Simulation summary

compound  space group  system  theory  result
Ta6V7  R-3m  -  DFT (PBEsol)  computed electronic band gap 0.00 eV
MnP-type NiSi  Pnma  (001) surface, 11.0 Å film  DFT (PBEsol)  surface energy γ 2.11 J m-2